* Ni₃CuCs₄As₄ (space group P1): HSE06 (remark: doubtful: it includes the strain energy of another functional's geometry) energy of mixing from CsCuAs and CsNiAs in the C2/m structure 2.926 meV/atom